Crystal	Space group	System	Functional	Tensile surface stress τ averaged over in-plane directions [N/m]
(001)-oriented Cu₂MgSnTe₄ surface	P-42m	terminated by half a layer of Cu over 2 Te	r2SCAN+rVV10	0.1
(110)-oriented trirutile LiNbWO₆ surface	-	terminated by O over 2 O	r2SCAN	0.6
(110)-oriented Al₈Si surface	I4/mmm	terminated by 3 Al over Al₂Si	r2SCAN	1.7
Ca13Rh2	P-1	(132) surface, ending in Ca13Rh2 over Ca13Rh2	r2SCAN	0.3